First-principles data

Crystal; Symmetry; Case; Theory; Remark; Result
TiN (100), bare; -; "reaction Mo(NtBu)2(NMe2)2 → Mo(NtBu)2(NMe2)* + NMe2* (Mo(NtBu)2(NMe2)2 = bis(tert-butylimido)bis(dimethylamido)molybdenum) at a full inhibitor layer of butanal (bound by butanal → C4H7O* + ½ H2; 5.6 per nm²), less one molecule per cell,, cell footprint 1.78 nm²"; r2SCAN+rVV10; an unconfirmed saddle; "Bader charge of the reacting Ti atom at the transition state 1.97 e; Bader charge of the reacting Mo atom at the transition state 2.13 e; Bader charge of the reacting N atom at the transition state -1.15 e"
(2×1) reconstruction of clean Si(001); -; gain peak (mostly the Ge-H stretch of GeH bonded to three Si) in the infrared difference spectrum (after less before, reacting groups only, field normal to the surface, 20 cm-1 line width) of the step GeH4(g) → GeH3* + H* (at neighbouring atoms of two dimers in one row (bare Ge and bare Ge)), cell covering 2.4 square nanometres; r2SCAN+rVV10; the product may have lower forms; harmonic wavenumber 2054 cm-1
bare NiSi(010), in the setting Pnma, whose b is the shortest axis; -; N atom (bonded to 2 C and Si, and to Si of the surface) of intact adsorbed SiH2(NMe2)2, coverage 0.89 per nm²; RPBE ΔSCF on r2SCAN+rVV10 geometries; "not checked against measurements; the thin slab distorts; the surface is metastable, as it has a lower form"; core-level N 1s binding-energy shift (relative to N bonded to 2 C and Si in gaseous SiH2(NMe2)2, after adding the adsorbate-free surface's work function) 0.54 eV
V_O(2H) in amorphous InGaZnO₄ obtained with a 270 K/ps quench; -; -; HISS; "a learned potential made the glass; not checked against measurements"; "standard deviation over sites of the transition level (+2/0) 0.13 eV; standard deviation over sites of the transition level (+2/0, after any downhill hop at each charge) 0.10 eV"
loss of the N(CH₃)₂ ligand from Al(N(CH₃)₂)F₂* to form AlF₂* and N(CH₃)₂* on the Al-terminated (110) surface of Al₃Ta; -; -; harmonic transition-state theory on r2SCAN+rVV10//rev-vdW-DF2; the same calculation in rev-vdW-DF2 missed its lab check on barriers; "log10 of the forward rate constant in s⁻¹ (200 °C) 0.9; log10 of the forward rate constant in s⁻¹ (300 °C) 3.1; log10 of the forward rate constant in s⁻¹ (400 °C) 4.6; log10 of the backward rate constant in s⁻¹ (300 °C, per site at unit coverages) 9.7; log10 of the reaction probability per collision from the gas (300 °C) 0.0"
HZO (HfZrO₄); Pc; F-vacancy pair (F_O–Va_O), ordered alloy, lowest-energy configuration for each charge state; DD-r2SCAN; not checked against measurements; relaxation volume (charge 0) 0.0 Å³
SrIrIn₂; Cmcm; r²SCAN geometry, a < c < b setting; r2SCAN with spin–orbit coupling; -; ballistic conductance per area (across the (111) plane) 0.458 ×10¹⁵ S/m²
the reaction Rh(CO)4* → Rh(CO)3* + CO* on Rh(111) precovered with 4.0 CO per nm²; -; 1.01 nm² cell; r2SCAN+rVV10//rev-vdW-DF2; "the same calculation in rev-vdW-DF2 missed its lab check on clean surfaces' barriers; a ligand is bound by another atom than usual; the slab's lower magnetic state isn't used"; activation barrier from the adsorbed reactant 0.20 eV